Calculated properties

Within r2SCAN+rVV10, PH3 adsorbed at the bare (-111) face of monoclinic HfO2 (0.76 intact molecules per nm²) (remark: not checked against measurements) is found to have an adsorption energy (negative if bound) of -0.77 eV.

the gas-phase reaction PMe2(NMe2) → PMe2 + NMe2 was studied in a collision-limit estimate on CCSD(T)//PBE0-D3(BJ) (remark: not checked against measurements), where its upper-bound log10 k(p→∞) at 200 °C, with k in s⁻¹ equals -12.7, its upper-bound log10 k(p→∞) at 300 °C, with k in s⁻¹ equals -7.1 and its upper-bound log10 k(p→∞) at 400 °C, with k in s⁻¹ equals -3.2.

The reaction Hf(NMe2)4 → Hf(NMe2)3* + NMe2* (Hf(NMe2)4 = tetrakis(dimethylamido)hafnium) at a full inhibitor layer of hexamethyldisilazane (bound by SiMe3(NHSiMe3) → Si2C6H18N* + ½ H2; 1.9 per nm²) on clean (0001) surface of ruthenium (slab cell with a surface area of 1.57 nm²) was studied in r2SCAN+rVV10 (remark: not checked against measurements; the inhibitors move aside, over an unknown barrier), where its energy of the adsorbed products relative to the separated reactants equals 0.03 eV.

Within rev-vdW-DF2//r2SCAN+rVV10, the reaction MoCl5 → MoCl4* + Cl* at a full inhibitor layer of (dimethylamino)trimethylsilane (bound by SiMe3(NMe2) → SiC3H9* + C2H6N*; 1.3 per nm²) on pristine C54-TiSi2(001) (slab cell with a surface area of 1.57 nm²) (remark: not checked against measurements; from a constrained structure, not a true saddle; the slab has a lower form) is found to have a transition-state level, with the zero of energy at the separated reactants of -5.01 eV, an activation barrier relative to the adsorbed state of 1.42 eV and an increase in TS energy caused by the inhibitor, relative to the uninhibited surface, each at its best site of 1.80 eV.